{"compound": "CaPt6B2", "space_group": "P6/mmm", "system": "(10-11) surface, 14.4 Å film", "method": "r2SCAN", "work function [eV]": 5.03}
{"compound": "YScGe2 (010)", "space_group": "Pmc21", "system": "11.1 Å thick", "method": "HSE12", "work function [eV]": 3.53}
{"compound": "SrPd2Sb (100)", "space_group": "Pnma", "system": "3.9 Å thick", "method": "HSE06", "work function [eV]": 3.31}
{"compound": "Sc6Sb5Se (010)", "space_group": "C2/m", "system": "18.3 Å thick", "method": "SOGGA", "work function [eV]": 4.11}
{"compound": "Fe2C (diiron carbide)", "system": "(010) slab, with a thickness of about 10 Å", "method": "HSE06", "remark": "doubtful", "work function [eV]": 4.64}
{"compound": "Nb8Pt", "system": "(110) slab, approximately 14 Å thick, with Ta on the outermost Nb sites", "method": "HSE06", "work function [eV]": 4.88}
{"compound": "BaGa3Al", "space_group": "I4mm", "system": "(100) surface, 13.6 Å film", "method": "PBEsol", "work function [eV]": 3.57}
{"compound": "WRh4Pt4 (001)", "space_group": "I4/mmm", "system": "3.9 Å thick", "method": "PBEsol", "work function [eV]": 5.46}